First-principles data

* Ga4Se3S in P3m1, neutral S vacancy, 32-atom cell, from the pure elements: r²SCAN+D3(BJ) defect formation enthalpy ΔHf 3.68 eV
* ordered MgS0.5Se0.5 in R-3m: DFT-PBEsol calculated Eg (direct) 2.699 eV
* Cd4ZnTe5 in Imm2: bond-order (force field) volume per atom 32.6 Å³/atom
* BN in P-6m2, neutral nitrogen vacancy (site 2 of 2), in the boron-rich limit, using a cell of 48 atoms: MACE-MPA-0 (machine-learned potential) (remark: doubtful: it includes the strain energy of another functional's geometry) defect formation enthalpy ΔHf 3.83 eV
* rock-salt MgO, neutral interstitial lithium, in the oxygen-rich limit, using a cell of 54 atoms: rVV10 defect formation enthalpy ΔHf 4.89 eV
* FeSi-type RuSi in P213, (001) surface, 4.7 Å film: DFT-r2SCAN γ_surf 2.15 J/m2
* Ga2Al2SnO8 in C2/m, P substituting for O (next to 2 Al and 1 Sn), 12.5% P: DFT-PBE (remark: doubtful) net spin magnetic moment per cell 0.250 μ_B, maximum site-projected spin moment 0.097 μ_B
* Hg3S2Se3TeZn3 in P31m: PET-OMAD-S+D3(BJ) (machine-learned potential) volume per atom 24.3 Å³/atom
* BiSb3SeTe5 in Cm, 2D form, thickness of 2 layers: r²SCAN+rVV10 E_vac − E_CBM 4.37 eV
* BGaN2 in P3m1: HSE06@PBE calculated Eg (direct) 4.812 eV
* K5Ba2Sb3 (potassium barium antimonide), (100) thin film, thickness ≈ 9 Å, indices referred to the ordered cell, Rb substituted for the outermost K: DFT-PBEsol work function φ 2.41 eV
* K6MnO4 (potassium manganese oxide) in P63mc: r²SCAN+rVV10 maximum site-projected spin moment 3.760 μ_B